DFT results

1. cubic PtTlF3 (Pm-3m): HSE06 density of states within about 0.2 eV of the Fermi level 0.229 states/eV per atom
2. trigonal Ti6O (P-31m), uniaxially strained by +2% along [0001], zero transverse strain: PBEsol+DMFT largest lasting moment of a d shell in the paramagnet 0.133 μB, largest instantaneous moment of a d shell 1.652 μB, mass enhancement of the quasiparticles 1.259
3. hcp Fe (P63/mmc): PBEsol density 9.472 g/cm³, mean distance to the nearest neighbour 2.376 Å, lattice constant a 2.428 Å, lattice constant c 3.836 Å, mean distance from the Fe site to its 12 nearest neighbours 2.402 Å; vs expt.: Fe (Fe I, Im-3m): density 7.84 g/cm³
4. NbVIr10 (C2/m), on the lattice of ZrNbIr10: vdW-DF-cx density of states within about 0.4 eV of the Fermi level 0.771 states/eV per atom